Simulation summary

## amorphous SiO2 with 4.1 OH per nm², reaction O-H* + RuO4 → O-RuO3(OH)* at a full inhibitor layer of butyltrihydroxysilane (bound by Si(nBu)(OH)3 + H* → SiC4H11O2* + H2O; 2.8 per nm²), 1.45 nm² cell
r²SCAN+rVV10 results
remark: not checked against measurements; one patch of a glass that a learned potential made; the slab has a lower form
apparent activation energy relative to the separated reactants: 0.98 eV
activation barrier from the adsorbed state: 1.45 eV
transition-state energy difference between the inhibited and uninhibited surfaces (inhibited − uninhibited, each at its best site): 0.34 eV
reaction energy with the products still adsorbed, referenced to the separated reactants: 0.77 eV

## clean (0001) facet of Ru, reaction Ru(chd)(CO)3 → C9H7O3Ru* + H* (by C-H scission; Ru(chd)(CO)3 = tricarbonyl(1,3-cyclohexadiene)ruthenium) at a full inhibitor layer of ethanol (bound by EtOH → C2H5O* + ½ H2; 5.7 per nm²), less one molecule per cell,, 1.57 nm² cell
r²SCAN+rVV10 results
remark: not checked against measurements; an unconfirmed saddle; the inhibitors move aside, over an unknown barrier
apparent activation energy relative to the separated reactants: -0.07 eV
activation barrier from the adsorbed state: 0.61 eV
transition-state energy difference between the inhibited and uninhibited surfaces (inhibited − uninhibited, each at its best site): 2.92 eV

## amorphous Si3N4 with 4.3 NH2 and 4.3 NH per 100 Å² of surface, reaction [C4H10O3Si]H* + RuO4 → [C4H10O3Si]ORuO2(OH)* at a full inhibitor layer of butyltrihydroxysilane (bound by Si(nBu)(OH)3 + NH2* → SiC4H11O3* + NH3; 3.4 per nm²), 1.16 nm² cell
HSE06-D3(BJ)//r²SCAN+rVV10 results
remark: not checked against measurements; its edge-sharing tetrahedra may be unusually reactive; its electronic state is in doubt; one patch of a glass that a learned potential made; the slab has a lower form
apparent activation energy relative to the separated reactants: 0.41 eV
activation barrier from the adsorbed state: 0.82 eV